Simulation summary

Crystal, System, Method, Remark, Height of the Si valence band maximum above that of amorphous SiO2 [eV], Height of the amorphous SiO2 conduction band edge above that of Si [eV]
stack of SiO2 on Si(001) (model 3), interface 2, HSE, one small model of the interface; this method missed its lab check, 4.15, 2.20